Compound	Symmetry	Method	Result
GaZnAgCu	P4mm, No. 99	r2SCAN	mean Bader charge (Cu) -0.18 e; mean Bader charge (Ag) -0.17 e; mean Bader charge (Zn) 0.22 e; mean Bader charge (Ga) 0.14 e
Sc5RbTe8	C2/m, No. 12	r2SCAN+rVV10	mean Bader charge (Rb) 0.84 e; mean Bader charge (Sc) 1.69 e; mean Bader charge (Te) -1.16 e